Calculated properties

## LiZn₄GaO₆ (#21), temperature: 300, bands: hse06, carriers: electrons, doping: 19
AMSET (r2SCAN's bands fitted to HSE06's, without spin-orbit coupling) results
polar optical phonon (POP) fraction of intrinsic electron scattering at room temperature: 71 %
intrinsic electron–polar-phonon scattering rate at room temperature: 22.1 per ps
n-type Seebeck coefficient S (10¹⁹ cm⁻³, 300 K, AMSET): -138 uV/K
best-to-worst-axis S²σ ratio at room temperature from AMSET, at the electron concentration that maximizes the best-axis S²σ: 1

## YPd₂In (#225), wavelength: 633, thickness: 10
PBEsol results
lowest of the three principal plasma energies: 5.78 eV
second-largest principal plasma energy ħω_p as a fraction of the largest: 1
optical reflectance for 633 nm light: 61 %
plasmonic quality factor −ε_1/ε_2 at 633 nm: 1.02
lightness in CIE L*a*b* colour space: 70
a* (redness/greenness): 18

## IrSiP (#31)
HSE06 results
calculated smallest direct band-gap energy E_g,dir: 1.15 eV

## HgMnBr₄ (#166)
r2SCAN+U+rVV10 results
volume: 28 Å^3/atom